Simulation summary

Q: What does Quantum ESPRESSO (PBE, equivalent core) give for the H₂N–Si(CH₂)–Si–CH₃ surface dimer under +1.5% strain?
A: The Si 2p chemical shift for the left atom is 0.52 eV and the ΔE_B(Si 2p) of the right atom is 0.26 eV.

Q: What does VASP (PBE, initial state) give for the −0.5%-strained HS–Si–Si(O)(O)–Cl dimer configuration?
A: The Si 2p chemical shift for the left atom is 0.33 eV.

Task: estimate the Quantum ESPRESSO (PBE, equivalent core) result for the Si–CH₂–Si dimer bearing H₂N on the left Si atom and CH₃ on the right.
Answer: Si 2p chemical shift for the left atom 0.76 eV and ΔE_B(Si 2p) of the right atom 0.63 eV

Q: What does Quantum ESPRESSO (PBE, equivalent core) give for the Si(O)–Si dimer terminated by H₃C (left) and Br (right) at a strain of +1.5%?
A: The Si 2p chemical shift for the left atom is 0.58 eV and the ΔE_B(Si 2p) of the right atom is 0.46 eV.

Task: estimate the Quantum ESPRESSO (PBE, equivalent core) result for the Cl-terminated Si dimer (one Cl per Si atom) at a strain of +1.5%.
Answer: Si 2p chemical shift for the left atom 0.67 eV and ΔE_B(Si 2p) of the right atom 0.67 eV

Q: What does Quantum ESPRESSO (PBE, equivalent core) give for the Si–NH–Si(O) dimer functionalized with HS– (left) and –PH₂ (right) at −0.5% applied strain?
A: The Si 2p chemical shift for the left atom is 1.19 eV and the ΔE_B(Si 2p) of the right atom is 1.45 eV.

Q: What does VASP (PBE, half hole) give for a surface composed of H₂N–Si–Si–NH₂ dimers?
A: The Si 2p chemical shift for the left atom is 0.69 eV and the ΔE_B(Si 2p) of the right atom is 0.63 eV.

Q: What does VASP (PBE, initial state) give for HO–Si–Si–Cl dimers at +1% strain?
A: The Si 2p chemical shift for the left atom is 0.48 eV.

Task: estimate the Quantum ESPRESSO (PBE, equivalent core) result for the Cl–Si(O)(O)–Si–OH dimer under a strain of +0.5%.
Answer: Si 2p chemical shift for the left atom 2.69 eV and ΔE_B(Si 2p) of the right atom 1.08 eV

Task: estimate the VASP (PBE, half hole) result for the +1.5%-strained H₃CO–Si–Si(O)–H dimer configuration.
Answer: Si 2p chemical shift for the left atom 0.61 eV and ΔE_B(Si 2p) of the right atom 0.42 eV

Q: What does r2SCAN ΔSCF with a full core hole give for the Si–O–Si(NH) dimer terminated by H₂N (left) and Cl (right) and strained by +0.5%?
A: The Si 2p chemical shift for the left atom is 1.41 eV and the ΔE_B(Si 2p) of the right atom is 2.02 eV.

Q: What does Quantum ESPRESSO (PBE, equivalent core) give for the mixed ClSi–SiH dimer structure (ε = +0.5%)?
A: The Si 2p chemical shift for the left atom is 0.75 eV and the ΔE_B(Si 2p) of the right atom is 0.16 eV.

Q: What does Quantum ESPRESSO (PBE, equivalent core) give for H3C–Si–O–Si(NH)–OH dimers?
A: The Si 2p chemical shift for the left atom is 1.34 eV and the ΔE_B(Si 2p) of the right atom is 2.04 eV.

Q: What does r2SCAN ΔSCF with a full core hole give for the H₃CO–Si(O)–Si–NH₂ dimer reconstruction?
A: The Si 2p chemical shift for the left atom is 1.19 eV and the ΔE_B(Si 2p) of the right atom is 0.51 eV.

Task: estimate the VASP (PBE, half hole) result for the Si–NH–Si(O) dimer functionalized with HO– (left) and –OCH₃ (right) at −1% applied strain.
Answer: Si 2p chemical shift for the left atom 1.47 eV and ΔE_B(Si 2p) of the right atom 1.94 eV

Task: estimate the r2SCAN ΔSCF with a full core hole result for the H₂N–Si(NH)–Si–SH surface dimer under +1% strain.
Answer: Si 2p chemical shift for the left atom 0.86 eV and ΔE_B(Si 2p) of the right atom 0.66 eV